Simulation summary

RuCuAl2 (space group Imm2); DFT-PBEsol; density 6.744 g/cm^3; average distance from each atom to its closest neighbor 2.543 Å; unit-cell parameter a 2.981 Å; cell parameter along the b axis 7.852 Å; c-axis length 4.599 Å; ⟨d_NN⟩ (Ru site, 12-fold coordination) 2.686 Å